Simulation summary

NaLiIn2 [F-43m] | GGA-PBE | magnetic moment 0.00 μB per atom